{"formula": "LuO8Y3", "sg": "Cm, no. 8", "xc": "MACE-MPA-0 (machine-learned potential)", "vt (polycrystal) [km s⁻¹]": 3.027, "elastic Debye temperature θD [K]": 430.3}
{"formula": "LaNiY2", "sg": "P4mm, no. 99", "xc": "GGA-PBEsol", "lowest zone-center optical phonon frequency (negative if imaginary) [cm⁻¹]": 52.37}
{"formula": "ordered Mg0.25Cd0.75S0.5Se0.5", "sg": "R3m, no. 160", "case": "(0001)-plane biaxial strain: +2%", "xc": "HSE", "remark": "without LO-TO splitting", "top zone-centre optical mode [cm⁻¹]": 294}
{"formula": "La2SnZn2", "sg": "Immm, no. 71", "xc": "r²SCAN", "density ρ [g/cm³]": 6.840, "⟨dNN⟩ [Å]": 2.881, "a [Å]": 4.370, "unit-cell edge length b [Å]": 6.066, "cell length c [Å]": 9.658, "mean distance between the zinc site and the 10 closest atoms [Å]": 3.131}
{"formula": "Ti4Pt4SnSi3", "sg": "I-42m", "xc": "GGA-PBEsol", "elastic Debye temperature θD [K]": 354.0}
{"formula": "K3Ag3P2", "sg": "R-3m", "xc": "r²SCAN-L", "ΔHf [eV per atom]": -0.4}
{"formula": "NiPt3", "sg": "Pmmm, no. 47", "xc": "r²SCAN+rVV10", "DOS near EF (about ±0.2 eV) [states/eV per atom]": 1.139, "Fermi velocity averaged over the Fermi surface [10⁵ m/s]": 3.451, "spin polarization near the Fermi level [%]": -43.93, "highest spin moment of any atom [μ_B]": 1.014}
{"formula": "Al3Au2CuHfTi2", "sg": "Amm2, no. 38", "xc": "r²SCAN", "density ρ [g/cm³]": 9.037, "⟨dNN⟩ [Å]": 2.585, "a [Å]": 3.881, "unit-cell edge length b [Å]": 11.59, "cell length c [Å]": 6.638, "mean distance between the copper site and the 9 closest atoms [Å]": 2.583}
{"formula": "BaSrF2", "sg": "R-3m", "case": "-1.5% biaxial strain in the (0001) plane", "xc": "r²SCAN", "remark": "without LO-TO splitting", "top zone-centre optical mode [cm⁻¹]": 282}
{"formula": "Rb2NaAsBr2Cl4", "sg": "I4/mmm", "case": "on the lattice of Cs2NaAsBr2Cl4", "xc": "r²SCAN", "⟨dNN⟩ [Å]": 2.811, "mean distance between the rubidium site and the 12 closest atoms [Å]": 3.801}
{"formula": "D0c AlPt3", "xc": "r²SCAN", "volume [Å3/atom]": 15}
{"formula": "LaPdSi", "sg": "I41md", "case": "+2.25% uniaxial strain along [110]", "xc": "r²SCAN", "a [Å]": 4.313, "cell length c [Å]": 14.58, "density ρ [g/cm³]": 6.698, "⟨dNN⟩ [Å]": 2.708, "shortest bond length from La to its first coordination sphere [Å]": 3.204, "maximum first-shell La–neighbour separation r_max [Å]": 3.349}
{"formula": "gamma-CuTi", "case": "shear strain of +4.5% between the [100] and [001] directions", "xc": "r²SCAN", "lowest zone-center optical phonon frequency (negative if imaginary) [cm⁻¹]": 169.0}
{"formula": "CuMnAs", "sg": "P4/nmm", "xc": "HSE12", "remark": "not the ground state; doubtful: it relaxed to a cell whose proportions differ from the given one's by over 8%", "volume [Å3/atom]": 16}
{"formula": "Li2TlRhO4", "sg": "P2/m", "xc": "r²SCAN+D3(BJ)-ATM", "remark": "doubtful: it includes the strain energy of another functional's geometry", "ΔHf [eV per atom]": -1.3}
{"formula": "Ag2SSe3SiZn", "sg": "Cm, no. 8", "case": "(100)-plane biaxial strain: -0.8%", "xc": "DD-r²SCANH", "calculated lowest direct band-gap energy E_dir [eV]": 1.984}
{"formula": "Hf2PtS4Se2", "sg": "P3m1", "xc": "rVV10", "lowest zone-center optical phonon frequency (negative if imaginary) [cm⁻¹]": 20.06}
{"formula": "GePt2", "sg": "P63/mmc, no. 194", "case": "in the unit cell of Ni2Ge", "xc": "DFT-LDA", "DOS near EF (about ±0.2 eV) [states/eV per atom]": 0.421}
{"formula": "ordered In2Si1.5Ge0.5O7", "sg": "Pm, no. 6", "xc": "MACE-MPA-0 (machine-learned potential)", "ΔHf [eV per atom]": -2.2}
{"formula": "AlFeMnW", "sg": "F-43m, no. 216", "xc": "GGA-PBEsol", "volume [Å3/atom]": 12}
{"formula": "Mg2CuSn", "sg": "F-43m", "xc": "PET-MAD-S 1.6 (machine-learned potential)", "volume [Å3/atom]": 19}
{"formula": "Au2CuSc3", "sg": "P4/mmm, no. 123", "xc": "GGA-PBEsol", "C33 [GPa]": 150.4, "C44 [GPa]": 56.20, "intraband plasma frequency ωp (isotropic average) [eV]": 4.984, "bare in-plane plasma frequency ωp,ab [eV]": 5.263, "intraband plasma frequency ωp (E ∥ c) [eV]": 4.372, "ρ × λ (directional average) [10⁻¹⁶ Ω m²]": 10.46}
{"formula": "1T-zirconium ditelluride", "sg": "P-3m1, no. 164", "case": "+3% uniaxial deformation along [11-20], cell otherwise fixed", "xc": "LDA (VWN)", "DOS near EF (about ±0.2 eV) [states/eV per atom]": 0.304, "Fermi velocity averaged over the Fermi surface [10⁵ m/s]": 3.952}
{"formula": "Cs2P2Si", "sg": "Ibam, no. 72", "xc": "r²SCAN", "remark": "without LO-TO splitting", "top zone-centre optical mode [cm⁻¹]": 471}
{"formula": "Cr6AlGa2C3", "sg": "C2/m", "xc": "MACE-MPA-0 (machine-learned potential)", "bulk modulus K [GPa]": 195}
{"formula": "KS2Y", "sg": "R-3m, no. 166", "case": "(11-20)-plane biaxial strain: +2%", "xc": "PET-OMAD-S (machine-learned potential)", "remark": "without LO-TO splitting", "top zone-centre optical mode [cm⁻¹]": 260}
{"formula": "ScHOSe", "sg": "P21/m", "xc": "r²SCAN", "volume [Å3/atom]": 14}
{"formula": "ZnSbAs", "sg": "P3m1", "case": "on the lattice of HgSbAs", "xc": "r²SCAN", "DOS near EF (about ±0.2 eV) [states/eV per atom]": 0.342, "Fermi velocity averaged over the Fermi surface [10⁵ m/s]": 7.823}
{"formula": "Hf3P4Ta", "sg": "P3m1, no. 156", "xc": "SevenNet-l3i5 (machine-learned potential)", "lowest zone-center optical phonon frequency (negative if imaginary) [cm⁻¹]": 68.77}
{"formula": "In5AlAs2Sb4", "sg": "P3m1", "xc": "GGA-PBEsol", "volume [Å3/atom]": 31}
{"formula": "Co2MnPd3Ti3Zr3", "sg": "Cmm2, no. 35", "xc": "AM05", "remark": "doubtful: it includes the strain energy of another functional's geometry", "enthalpy of mixing ΔH_mix from the P4mm end members ZrTiCoPd and ZrTiMnPd [meV per atom]": 5.845}
{"formula": "NbNiCu2", "sg": "Pmmn", "xc": "GGA-PBEsol", "lowest zone-center optical phonon frequency (negative if imaginary) [cm⁻¹]": 115.8, "total EPC strength λ": 0.395, "electron mean free path at 300 K [nm]": 4.339}